First-principles data

compound & space group & case & functional & result \\
\hline
NaCaAlTeO$_6$ & P2$_1$ & - & r2SCAN+rVV10 & B$_0$ 173 GPa \\
Co$_5$Si & Pmmn & (001)-oriented surface & r2SCAN & work function 4.48 eV \\
Ba$_2$BeSiO$_2$N$_2$ & Cmc2$_1$ & - & G₀W₀@r2SCAN & calculated QP gap at the G0W0 level 4.42 eV \\
LiGdHg$_{10}$Se$_4$S$_8$ & Pc & - & HSE06 & calculated bandgap 0.81 eV \\